First-principles data

tetragonal TaPd9In2 in P4/mmm
functional: r2SCAN
atomic volume: 16 Å3/atom

Zr6Zn23Si in Fm-3m
functional: r2SCAN
atomic volume: 15 Å3/atom

hexagonal NaInB2N2 in P6_3/mmc
functional: r2SCAN
atomic volume: 17 Å3/atom

CsTi12Mo6N21 in P-31m
functional: r2SCAN
atomic volume: 11 Å3/atom